{"compound": "Cu2O(100) slab with 5.6 bridge-bonded OH per nm² (native Cu oxide model)", "system": "reaction Mo(CO)6 → Mo(CO)5* + CO, surface cell area 1.43 nm²", "method": "r2SCAN+rVV10", "remark": "this method missed its lab check on barriers", "E_a from the adsorbed state [eV]": 0.89, "energy of the transition state with respect to the separated reactants [eV]": 0.33}
{"compound": "Si4O5N2 on (001) silicon", "system": "Si dangling bond (backed by three Si, a model of the Pb1 centre) near the interface, 1.0 Å into the Si from interface 2, total charge 0, reaction: among the atoms of Si-F + H2O, a step that breaks Si-F and Si-O and forms Si-O and Si-F", "method": "RPBE", "remark": "one path at one site in one model; a more direct path may be much lower; not checked against measurements", "forward reaction barrier [eV]": 2.35, "activation energy of the reverse reaction [eV]": 1.52}
{"compound": "an adlayer of Al(CH3) on Co(0001)", "system": "0.85 nm² cell", "method": "rev-vdW-DF2", "remark": "not checked against measurements; at best metastable in rev-vdW-DF2; a forced packing, past saturation", "average formation energy per adsorbate at a coverage of 11.8 nm⁻², relative to bulk Al and gas-phase CH4 and H2 [eV]": 0.07}
{"compound": "two-atom system of uncharged As and Se in free space", "system": "spin treatment: unrestricted, state: lowest found", "method": "scalar-relativistic r2SCAN", "2M_S at R = 2 Å": 1}